Calculated properties

r2SCAN+U gives nickel manganese scandium oxide (NiMnSc2O6) (R3, no. 146) a maximum local magnetic moment of 2.66 μB, a magnetisation μ0M of 0.00 T and an energy gain of the FM state over the most stable alternative spin configuration of -3 meV per magnetic atom.